First-principles data

compound & space group & case & functional & result & lab value \\
\hline
Cd3Se2Te & P3m1 & +1% biaxial strain in the (0001) plane & DFT-r2SCAN & lattice constant a 4.482 Å; unit-cell parameter c 10.78 Å; density ρ 5.516 g cm⁻³; mean NN distance 2.689 Å; minimum first-shell distance around Cd 2.653 Å; maximum distance from Cd to its first-shell neighbors 2.837 Å & - \\
ordered CoGe₀.₄Si₀.₆ & P4/mmm & - & DFT-PBEsol & lattice constant a 2.750 Å; unit-cell parameter c 14.61 Å; density ρ 7.879 g cm⁻³; mean NN distance 2.396 Å; minimum first-shell distance around Si 2.340 Å; maximum distance from Si to its first-shell neighbors 2.405 Å & - \\
CuC₅N₃H₄S & P2₁ & +1% biaxial strain in the (001) plane & PBE+D3(BJ) & lattice constant a 3.773 Å; b lattice parameter 10.66 Å; unit-cell parameter c 8.095 Å; density ρ 2.083 g cm⁻³; mean NN distance 1.235 Å; minimum first-shell distance around Cu 1.887 Å & - \\
CuIn2Al3O8 & Cm & -0.5% biaxial strain in the (001) plane & DFT (LDA) & lattice constant a 16.68 Å; b lattice parameter 3.202 Å; unit-cell parameter c 5.641 Å; density ρ 5.565 g cm⁻³; mean NN distance 1.870 Å; minimum first-shell distance around O 1.766 Å & - \\
SnSSe & C2/m & +1% uniaxial strain along [010] & PBE+D3(BJ) & lattice constant a 13.44 Å; b lattice parameter 3.795 Å; unit-cell parameter c 6.476 Å; density ρ 5.232 g cm⁻³; mean NN distance 2.634 Å; minimum first-shell distance around S 2.592 Å & - \\
SnSTe & P3m1 & - & rev-vdW-DF2 & lattice constant a 3.896 Å; unit-cell parameter c 12.45 Å; density ρ 5.649 g cm⁻³; mean NN distance 2.800 Å & - \\
C15b MgCu₄Sn & - & - & DFT-r2SCAN & lattice constant a 6.992 Å; density ρ 7.719 g cm⁻³; mean NN distance 2.608 Å; minimum first-shell distance around Sn 2.900 Å; maximum distance from Sn to its first-shell neighbors 3.028 Å & a = 7.044 Å (cubic, ordered Cu2Mg (C15) type, X-ray diffraction) \\
CaMg₄Y & P-6m2 & +0.8% biaxial strain in the (0001) plane & DFT-PBEsol & lattice constant a 6.143 Å; unit-cell parameter c 9.775 Å; density ρ 2.352 g cm⁻³; mean NN distance 3.179 Å; minimum first-shell distance around Y 3.540 Å; maximum distance from Y to its first-shell neighbors 3.764 Å & - \\